Ti2CoSi (F-43m), -2% biaxial strain in the (001) plane
functional: DFT-LDA
largest atomic spin magnetic moment: 1.157 μ_B
E(ε) − E(0): 7.572 meV atom⁻¹
avg. in-plane stress (+ = tension): -4.131 GPa